DFT results

## 1T-SnS2-monolayer-supported Sn2 cluster, before reaction with the surface
r2SCAN+rVV10 results
remark: this method missed its lab check
energy difference between heaped or upright and flat-lying structures (former minus latter): 1.15 eV

## hexagonal Hf [P6_3/mmc], fluorine interstitial defect, most favorable position, F 6-fold coordinated by Hf
r2SCAN results
nearest F–Hf separation: 2.33 Å
separation of the fluorine atom from the closest ideal F-neighboring hafnium lattice site: 2.23 Å

## amorphous In-Ga-Zn oxide (In:Ga:Zn = 2:3:1), O atom (bonded to 1 In and 2 Ga; 3.78 Å from the defect) at interstitial H (charge -1; as H on metal; nearest metals Ga at 1.7 Å, In at 1.9 Å, Ga at 2.8 Å, Ga at 3.0 Å and Ga at 3.0 Å)
r2SCAN results
remark: such values missed their lab check; a learned potential made the glass; usually not the lowest form at this charge
C_Q(¹⁷O): 4.78 MHz
asymmetry η_Q of the quadrupole coupling tensor: 0.58

## Ti at the coincidence interface of Ir(111) with N-terminated wurtzite AlN(000-1), one solute atom per 0.77 nm², matched at 4:3 surface cells, rotated by 30°, AlN strained by 1% and 1%
RPBE results
remark: the same calculation in r2SCAN missed its lab check; an idealized interface, with no sites tried inside the AlN; the fracture surfaces are metastable; includes a transfer of charge that parted faces wouldn't have
Rice-Wang ΔW_sep per solute, solute retained on the cleaved AlN surface (< 0 embrittling): -2.39 eV

## substrate-free cubic CeO2 film (Fm-3m fluorite phase, (111) orientation, 6 cation layers), 1×2 cell, bare, 1 Zr_Ce per 102 Å² cell, dopants in the middle layers
one-shot HSE06 on r2SCAN+rVV10 orbitals and geometries results
remark: not checked against measurements
solution energy (taking up monoclinic ZrO2 and giving off fluorite CeO2): 0.657 eV per Zr

## amorphous In-Ga-Zn-O (In:Ga:Zn = 1:1:2), O atom (bonded to 1 In, 1 Ga and 2 Zn; 3.15 Å from the defect) at interstitial H (charge -1; as H on metal; nearest metals Zn at 1.8 Å, Zn at 1.8 Å, Zn at 2.5 Å, Zn at 2.7 Å and In at 3.0 Å)
HSE06 on r2SCAN geometries results
remark: such values missed their lab check; a learned potential made the glass; usually not the lowest form at this charge
C_Q(¹⁷O): 1.83 MHz

## Si(100)-2×1 surface saturated with H–Si–Si–OH dimers, all oriented the same way within a row, surface O atom (bonded to Si, and to Hf of the adsorbate; 0.2 Å above the adsorbate-free surface's top heavy atom) beside reacted Hf(NEt2)4 (turned into C16H41HfN4 (with H from the slab, on O)), at a coverage of 0.42/nm²
PBEsol ΔSCF on r2SCAN+rVV10 geometries results
remark: its lab check passed, but had no case like this; the surface is metastable, as it has a lower form; other products may be lower
O 1s BE (vs. E_vac of the adsorbate-free surface, one-point calibration to experiment): 534.69 eV

## cubic CdTe, gold-for-cadmium substitution, charge -1, atom: Te with 1 Au at 2.75 Å and 3 Cd at 2.81 Å, 2.7 Å from the defect
HSE06 ΔSCF on r2SCAN geometries results
remark: such values missed their lab check, which had only other elements
Te 3d BE shift vs. pristine crystal: -0.44 eV

## gas-phase reaction Ru(CO)4(CNMe) → Ru(CO)4 + CNMe, CNMe: methyl isocyanide
a collision-limit estimate on ωB97M(2)//PBE0-D3(BJ) results
remark: not checked against measurements
log10 of the upper-bound first-order rate constant (s⁻¹) in the high-pressure limit at 200 °C: -0.2

## Al substituting for Si at the coincidence interface of Si-terminated CoSi2(111) with N-terminated wurtzite AlN(000-1), one solute atom per 1.10 nm², matched at 9:13 surface cells, rotated by 13.9°, AlN strained by 0.7% and 0.7%
RPBE results
remark: not checked against measurements; an idealized interface, with no sites tried inside the AlN
E_seg,min (from a substitutional site in bulk CoSi2, negative if bound): -0.73 eV

## hydrogen interstitial defect in a-In-Si-O, In/Si = 5/1, mean across sites
HISS results
remark: a learned potential made the glass; not checked against measurements; leaves out levels buried in the valence band, so may be too shallow; some of its traps are shallow in r2SCAN, and may ionise in a larger cell
occupied Kohn–Sham defect level relative to the CBM, q = -1, hydroxyl beside two trapped electrons: -1.12 eV

## zinc-blende GaAs [F-43m], B on Ga's site next to a vacancy of As, charge +3
r2SCAN results
remark: such values missed their lab check; one k-point can split like atoms by about 0.3 eV
As 3d core-electron binding energy shift ΔCEBE referenced to defect-free bulk (initial-state model, mean of 3 atoms at a distance of 2.7 Å from the defect centre): 0.93 eV
As 3d core-electron binding energy shift ΔCEBE referenced to defect-free bulk (initial-state model, mean of 2 atoms at a distance of 4.3 Å from the defect centre): 0.76 eV